Calculated properties

crystal; symmetry; system; theory; electron affinity [eV]
orthorhombic PdGeS3; Cmc2_1, #36; sheet, 1 layer thick; HLE16; 6.39